Within DFT-r2SCAN, tetragonal Bi2TaVO8 in I-4m2, tetragonal (1/1 superlattice) is found to have a hole mass (harmonic mean over directions) of 0.782 m_e. Within DFT-r2SCAN, monoclinic CsRbCu2SSe in Cm, monoclinic (2/2 superlattice) (remark: doubtful) is found to have a hole mass (harmonic mean over directions) of 0.595 m_e. monoclinic In2GaAlSb2As2 in Cm, monoclinic (2/2 superlattice) was studied in LAK, where its hole mass (harmonic mean over directions) equals 0.124 m_e. tetragonal Zn2SSe in I-42d, tetragonal was studied in MS0, where its hole mass (harmonic mean over directions) equals 0.450 m_e.